Calculated properties

1. gaseous TiCl3(NH2)⁺, doublet, cation of: amidotrichlorotitanium: ωB97X-D3(BJ) Ti(center)–Cl(ligand) distance 2.119 Å, Ti–N separation 2.096 Å, angle subtended at Ti by two Cl atoms 115 °, min ∠Cl-Ti-N 101 °, largest chlorine–titanium–nitrogen bond angle 105 °
2. the gas-phase ligand exchange TiCpCl3 + Si2H6 → TiHCpCl2 + SiH3SiH2Cl: ωB97X-D3(BJ) d(Ti-Cl) for the reacting bond of reactant 1 2.21 Å, Mayer bond order of the first reactant's reacting titanium–chlorine bond 1.14, Hirshfeld partial charge on the Ti atom of the first reactant 0.35 e, length of the reacting Si–H bond in the second reactant 1.49 Å, Si-H Mayer BO (reacting bond, reactant 2) 0.95, second reactant's Hirshfeld charge on the reaction-site silicon atom 0.2 e
3. the transition state of the gas-phase ligand exchange TiCl4 + Al(C2H5)3 → Ti(C2H5)Cl3 + Al(C2H5)2Cl, singlet path, step 2 of 2: ωB97X-D3(BJ) d(Ti–Cl) for the bond broken by the reaction 2.78 Å, Ti-Cl MBO (bond broken on reaction) 0.33, d(Al–C) for the bond broken by the reaction 2.94 Å, Al-C MBO (bond broken on reaction) 0.06, r_Ti–C (bond formed during the reaction) 2.07 Å, Ti–C Mayer BO (bond made in the reaction) 1.06
4. gaseous TiCl2(NH3)⁺, doublet, cation of: amminedichlorotitanium: ωB97X-D3(BJ) Ti(center)–Cl(ligand) distance 2.151 Å, Ti–N separation 2.160 Å, angle subtended at Ti by two Cl atoms 128 °, Cl–Ti–N interatomic angle 108 °
5. product complex of the gas-phase abstraction TiCpCl3 + SiH3 → TiCpCl2 + SiH3Cl, doublet: ωB97X-D3(BJ) d(Ti–Cl) for the bond broken by the reaction 2.57 Å, Ti-Cl MBO (bond broken on reaction) 0.38, r_Si–Cl (bond formed during the reaction) 2.11 Å, Si–Cl Mayer BO (bond made in the reaction) 0.90
6. gaseous TiCl3(NMe2)⁺, doublet, cation of: trichloro(dimethylamido)titanium: ωB97X-D3(BJ) Ti(center)–Cl(ligand) distance 2.127 Å, Ti–N separation 2.041 Å, smallest Cl–Ti–Cl valence angle 113 °, ∠(Cl–Ti–Cl)_max 114 °, min ∠Cl-Ti-N 103 °, largest chlorine–titanium–nitrogen bond angle 107 °
7. reactant complex of the gas-phase protolysis TiCpCl3 + HCOOH → Ti(HCOO)CpCl2 + HCl, singlet: ωB97X-D3(BJ) d(Ti–Cl) for the bond broken by the reaction 2.24 Å, Ti-Cl MBO (bond broken on reaction) 1.01, d(H–O) for the bond broken by the reaction 0.98 Å, H-O MBO (bond broken on reaction) 0.91, r_Ti–O (bond formed during the reaction) 3.84 Å, Ti–O Mayer BO (bond made in the reaction) 0.02
8. gas-phase reaction TiCl₄ + HCOOH → Ti(HCOO)Cl₃ + HCl: ωB97X-D3(BJ) d(Ti-Cl) for the reacting bond of reactant 1 2.16 Å, Mayer bond order of the first reactant's reacting titanium–chlorine bond 1.20, Hirshfeld partial charge on the Ti atom of the first reactant 0.42 e, length of the reacting H–O bond in the second reactant 0.97 Å, H-O Mayer BO (reacting bond, reactant 2) 0.95
9. gaseous TiCl4(NMe3), name: tetrachloro(trimethylamine)titanium: ωB97X-D3(BJ) Ti(center)–Cl(ligand) distance 2.202 Å, Ti–N separation 2.373 Å, smallest Cl–Ti–Cl valence angle 95 °, ∠(Cl–Ti–Cl)_max 119 °, min ∠Cl-Ti-N 85 °, largest chlorine–titanium–nitrogen bond angle 180 °
10. gas-phase reaction of TiCl₄ with (CH₃)₂NNH₂ to form Ti(CH₃N(CH₃)NH)Cl₃ by proton transfer and HCl elimination: ωB97X-D3(BJ) d(Ti-Cl) for the reacting bond of reactant 1 2.16 Å, Mayer bond order of the first reactant's reacting titanium–chlorine bond 1.20, Hirshfeld partial charge on the Ti atom of the first reactant 0.42 e, length of the reacting H–N bond in the second reactant 1.01 Å, H-N Mayer BO (reacting bond, reactant 2) 0.99
11. gaseous TiCl3(NCO)⁻, doublet, anion of: trichloro(isocyanato)titanium: ωB97X-D3(BJ) Ti(center)–Cl(ligand) distance 2.282 Å, Ti–N separation 1.976 Å, smallest Cl–Ti–Cl valence angle 106 °, ∠(Cl–Ti–Cl)_max 113 °, min ∠Cl-Ti-N 104 °, largest chlorine–titanium–nitrogen bond angle 112 °
12. gas-phase ligand-exchange intermediate (reactants TiCl₄ + Al(C₂H₅)₃, products Ti(C₂H₅)Cl₃ + Al(C₂H₅)₂Cl), singlet, with both the old and the new bonds: ωB97X-D3(BJ) d(Ti–Cl) for the bond broken by the reaction 2.58 Å, Ti-Cl MBO (bond broken on reaction) 0.50, d(Al–C) for the bond broken by the reaction 2.03 Å, Al-C MBO (bond broken on reaction) 0.63, r_Ti–C (bond formed during the reaction) 2.43 Å, Ti–C Mayer BO (bond made in the reaction) 0.52
13. gas-phase ligand exchange Ti(N(CH3)2)4 + AlCl3 → Ti(N(CH3)2)3Cl + Al(N(CH3)2)Cl2: ωB97X-D3(BJ) r_Ti–Cl (new bond in product 1) 2.28 Å, Mayer bond order (MBO) of the newly formed Ti–Cl bond in the first product 0.99, Hirshfeld charge of Ti in the first product 0.45 e, newly formed Al–N bond distance in product 2 1.75 Å, Mayer bond order of the new Al-N bond in the second product 1.25, Hirshfeld charge of the aluminum atom in the second product 0.55 e
14. gaseous TiCl⁻, triplet, anion of: titanium monochloride: ωB97X-D3(BJ) Ti–Cl separation 2.372 Å
15. gaseous TiCl(OMe)2⁻, triplet, anion of: chlorodimethoxotitanium: ωB97X-D3(BJ) (remark: a ground state's spin is unsure) Ti–Cl separation 2.416 Å, Ti(center)–O(ligand) distance 1.880 Å, min ∠Cl-Ti-O 113 °, largest chlorine–titanium–oxygen bond angle 114 °, angle subtended at Ti by two O atoms 133 °
16. gaseous TiCl2(OH)2⁻, doublet, anion of: dichlorodihydroxotitanium: ωB97X-D3(BJ) Ti(center)–Cl(ligand) distance 2.355 Å, Ti(center)–O(ligand) distance 1.865 Å, angle subtended at Ti by two Cl atoms 105 °, Cl–Ti–O interatomic angle 108 °, angle subtended at Ti by two O atoms 118 °
17. gaseous TiCl2(NH2), name: amidodichlorotitanium: ωB97X-D3(BJ) Ti(center)–Cl(ligand) distance 2.218 Å, Ti–N separation 1.869 Å, angle subtended at Ti by two Cl atoms 126 °, Cl–Ti–N interatomic angle 117 °
18. gas-phase ligand-exchange reaction TiI₄ + AlCl₃ → TiClI₃ + AlCl₂I: ωB97X-D3(BJ) r_Ti–Cl (new bond in product 1) 2.15 Å, Mayer bond order (MBO) of the newly formed Ti–Cl bond in the first product 1.23, Hirshfeld charge of Ti in the first product 0.23 e
19. gaseous TiCl3(OMe), name: trichloro(methoxo)titanium: ωB97X-D3(BJ) Ti(center)–Cl(ligand) distance 2.185 Å, Ti–O separation 1.714 Å, angle subtended at Ti by two Cl atoms 110 °, min ∠Cl-Ti-O 108 °, largest chlorine–titanium–oxygen bond angle 109 °
20. the transition state of the gas-phase silylation TiCpCl3 + SiH4 → Ti(SiH3)CpCl2 + HCl, singlet path: ωB97X-D3(BJ) length of the breaking Ti–Cl bond 2.71 Å, Ti-Cl Mayer bond order (breaking bond) 0.44, length of the breaking H–Si bond 2.03 Å, H-Si Mayer bond order (breaking bond) 0.12, forming Ti–Si bond length 2.64 Å, Mayer bond order of the forming Ti-Si bond 0.79
21. gas-phase ligand exchange TiCpCl3 + BH3 → TiHCpCl2 + BH2Cl: ωB97X-D3(BJ) d(Ti-Cl) for the reacting bond of reactant 1 2.21 Å, Mayer bond order of the first reactant's reacting titanium–chlorine bond 1.14, Hirshfeld partial charge on the Ti atom of the first reactant 0.35 e, length of the reacting B–H bond in the second reactant 1.20 Å, B-H Mayer BO (reacting bond, reactant 2) 0.98, q(B) (Hirshfeld, second reactant) 0.18 e
22. gaseous TiCl3(StBu)⁺, doublet, cation of: (tert-butanethiolato)trichlorotitanium: ωB97X-D3(BJ) (remark: the ion is at best metastable) Ti(center)–Cl(ligand) distance 2.125 Å, Ti–S separation 2.425 Å, smallest Cl–Ti–Cl valence angle 113 °, ∠(Cl–Ti–Cl)_max 116 °, min ∠Cl-Ti-S 100 °, largest chlorine–titanium–sulfur bond angle 108 °
23. gas-phase reaction Ti(CH₃)Cl₃ + HCl → TiCl₄ + CH₄: ωB97X-D3(BJ) r_Ti–Cl (new bond in product 1) 2.16 Å, Mayer bond order (MBO) of the newly formed Ti–Cl bond in the first product 1.20, Hirshfeld charge of Ti in the first product 0.42 e, newly formed H–C bond distance in product 2 1.10 Å, Mayer bond order of the new H-C bond in the second product 1.00
24. gas-phase reaction TiCl4 + cyclo[CH2SiH2CH2SiH2] → Ti(CH2SiH2CH2SiH2Cl)Cl3, second reactant: a molecular model of a carbosilane ring of two Si; surface modeled: a low-k organosilicate: ωB97X-D3(BJ) d(Ti-Cl) for the reacting bond of reactant 1 2.16 Å, Mayer bond order of the first reactant's reacting titanium–chlorine bond 1.20, Hirshfeld partial charge on the Ti atom of the first reactant 0.42 e, length of the reacting Si–C bond in the second reactant 1.89 Å, Si-C Mayer BO (reacting bond, reactant 2) 1.03, second reactant's Hirshfeld charge on the reaction-site silicon atom 0.34 e